Formula & Space group & System & Theory & Remark & Result \\
\hline
GeSi3O8 & C2 & neutral Si vacancy (site 2 of 2), 24-atom cell & DFT-PBE & - & total spin magnetic moment of the cell 3.999 Bohr magnetons; highest spin magnetic moment among all atomic sites 0.796 Bohr magnetons \\
Ge$_{3}$Hf$_{3}$N$_{8}$ & P$\bar{6}$ & bismuth on the germanium site (Bi$_{\mathrm{Ge}}$), 1 of 6 replaced & DFT-PBE & doubtful & total spin magnetic moment of the cell 0.333 Bohr magnetons; highest spin magnetic moment among all atomic sites 0.067 Bohr magnetons \\
Ga2Al2NP3 & C2 & Ge substituting for N, 1 in 4 & PBE+D3(BJ) & doubtful & total spin magnetic moment of the cell 0.106 Bohr magnetons; highest spin magnetic moment among all atomic sites 0.035 Bohr magnetons \\
CaMnAsBi & I$\bar{4}$m2 & nickel on the manganese site (Ni$_{\mathrm{Mn}}$), ε$_{biaxial}$ = +3%, strain plane (001) in the ordered-cell basis, doping level 1/10 & DFT (LDA) & - & total spin magnetic moment of the cell 2.909 Bohr magnetons; highest spin magnetic moment among all atomic sites 3.481 Bohr magnetons \\
GeSi5N8 & Pm & C substituting for N (site 3 of 8), 1 in 16 & DFT-PBEsol & doubtful & total spin magnetic moment of the cell 1 Bohr magnetons \\
CdPSe3 & R-3 & S substituting for P, 12.5% S & r2SCAN+D3(BJ) & - & total spin magnetic moment of the cell 0.998 Bohr magnetons; highest spin magnetic moment among all atomic sites 0.169 Bohr magnetons \\
ordered Si$_{0.5}$Ge$_{2.5}$N$_{4}$ & Pm & neutral nitrogen vacancy (V$_{\mathrm{N}}$) (site 1 of 8), 28 atoms/cell & PBE+D3(BJ) & doubtful: the moment doesn't fit the electron count, so bands are partly filled on this k-mesh & total spin magnetic moment of the cell 0.867 Bohr magnetons; highest spin magnetic moment among all atomic sites 0.202 Bohr magnetons \\
MnSbS3 & R-3 & neutral S vacancy, 30-atom cell & DFT-PBEsol & - & total spin magnetic moment of the cell 0.000 Bohr magnetons; highest spin magnetic moment among all atomic sites 3.499 Bohr magnetons \\
FeTaO$_{4}$ & P2$_{1}$/c & neutral oxygen self-interstitial (O$_{\mathrm{i}}$), 36 atoms/cell & DFT-PBE & - & total spin magnetic moment of the cell 0.033 Bohr magnetons; highest spin magnetic moment among all atomic sites 3.793 Bohr magnetons \\
ordered Ge$_{0.5}$Si$_{0.5}$O$_{2}$ & P2/c & neutral germanium vacancy (V$_{\mathrm{Ge}}$), 24 atoms/cell & PBEsol+D3 & - & total spin magnetic moment of the cell 4 Bohr magnetons; highest spin magnetic moment among all atomic sites 0.359 Bohr magnetons \\
wurtzite AlN & P63mc & C substituting for N, 1 in 18 & revPBE & - & total spin magnetic moment of the cell 0.999 Bohr magnetons; highest spin magnetic moment among all atomic sites 0.280 Bohr magnetons \\
ordered Mg$_{0.5}$Zn$_{0.5}$O & R$\bar{3}$m & silver on the zinc site (Ag$_{\mathrm{Zn}}$), 1 of 7 replaced & DFT (LDA) & - & total spin magnetic moment of the cell 0.999 Bohr magnetons; highest spin magnetic moment among all atomic sites 0.407 Bohr magnetons \\
ordered Zr$_{0.5}$Ti$_{0.5}$O$_{2}$ & Pmc2$_{1}$ & neutral titanium vacancy (V$_{\mathrm{Ti}}$), 24 atoms/cell & DFT-r2SCAN & - & total spin magnetic moment of the cell 4 Bohr magnetons; highest spin magnetic moment among all atomic sites 0.911 Bohr magnetons \\
AgCrSSe & R3m & arsenic on the selenium site (As$_{\mathrm{Se}}$), 1 of 7 replaced & DFT-PBE & doubtful: the moment doesn't fit the electron count, so bands are partly filled on this k-mesh & total spin magnetic moment of the cell 20.15 Bohr magnetons; highest spin magnetic moment among all atomic sites 2.710 Bohr magnetons \\
Cd$_{2}$ZnS$_{3}$ & P3m1 & phosphorus on the sulfur site (P$_{\mathrm{S}}$) (site 6 of 6), 16.7% P doping & rev-vdW-DF2 & doubtful & total spin magnetic moment of the cell 0.171 Bohr magnetons; highest spin magnetic moment among all atomic sites 0.065 Bohr magnetons \\
CdCl$_{2}$ & - & antimony on the cadmium site (Sb$_{\mathrm{Cd}}$) in a sheet, 8.33% Sb doping & DFT-r2SCAN & - & total spin magnetic moment of the cell 1 Bohr magnetons; highest spin magnetic moment among all atomic sites 0.378 Bohr magnetons \\